DFT results

HSE06 run on ordered Hg0.4Cd0.5Zn0.1Te0.2S0.8 [C2] finished: calculated electronic band gap = 0.95 eV
r²SCAN+rVV10 run on Ge5O8(OH)4 [P-1] finished: shear modulus μ = 84 GPa, Young's modulus E = 218 GPa
r²SCAN+rVV10 run on Cs3K3Ba4Ta2O12 [F222], (010) surface finished: semilocal EA = 0.25 eV, semilocal ionisation potential IP = E_vac − EV = 3.49 eV
r²SCAN+rVV10 run on monoclinic HfO2(111) slab finished: surface energy = 1.71 J/m2
r2SCAN run on MgIn14TcO24 [P-1] (remark: the magnetic order is undecided) finished: maximum local magnetic moment = 1.78 μ_B, saturation magnetisation μ_0M_s = 0.07 T, FM stabilisation energy against the most favourable competing order = 0.0 meV per magnetic atom
r²SCAN+rVV10 run on LiPd2ScTe2 [R-3m] finished: calculated electronic band gap = 0.44 eV
r2SCAN run on CaTc2Ge2 [I4/mmm] finished: E_form = -0.34 eV per atom
r2SCAN run on MgSnP2 [I-42d] finished: E_form = -0.41 eV per atom
r2SCAN run on Mg18Ti6O23 [Pmmm], neutral titanium-site vacancy (VTi) finished: total magnetic moment change ΔM upon vacancy formation = 0.00 μ_B
r²SCAN+rVV10 run on Cs2ZnTe2 [C2/m] finished: net spin moment = 0.00 μB/atom
r2SCAN run on WRu2Ir(111) slab [Pmm2] finished: surface energy = 3.26 J/m2
r2SCAN run on wurtz-stannite Ag2CdGeS4(110) slab finished: surface energy = 0.28 J/m2